[r²SCAN] Au5Co (space group No. 123): bulk modulus B0 = 152 GPa
[MEAM (force field)] CoPt4 (space group I4/m): bulk modulus B0 = 264 GPa
[MACE-MPA-0 (machine-learned potential)] CdCo2F6 (space group No. 162): bulk modulus B0 = 75 GPa
[MACE-MPA-0 (machine-learned potential)] Cu3O6Sr2Y (space group No. 123): bulk modulus B0 = 96 GPa
[PET-OMAD-S+D3(BJ) (machine-learned potential)] Se4SnZr (space group No. 11): bulk modulus B0 = 43 GPa
[SevenNet-0+D3(BJ) (machine-learned potential)] CdI4Mg (space group No. 10): bulk modulus B0 = 17 GPa
[MACE-MPA-0 (machine-learned potential)] SrVCoP2 (space group I-4m2): bulk modulus B0 = 70 GPa
[PET-OMat-S (machine-learned potential)] AlCa5Mg4 (space group No. 123): bulk modulus B0 = 26 GPa